A carbon-vacancy complex (C_Si–V_Si) in diamond cubic silicon (charge +1, spin 1/2, about C3v symmetry, nucleus: Si with 4 Si at 2.35 to 2.36 Å, 4.06 Å from the atom with the most spin, mean of 3 alike) was studied in r2SCAN on HSE06 geometries (remark: sensitive to the k-mesh; the isotropic part lacks core polarization), where its isotropic ²⁹Si hyperfine parameter A_iso equals 4.21 MHz and its ²⁹Si anisotropic HFCC A_aniso (A∥ = A_iso + 2A_aniso) equals -0.59 MHz.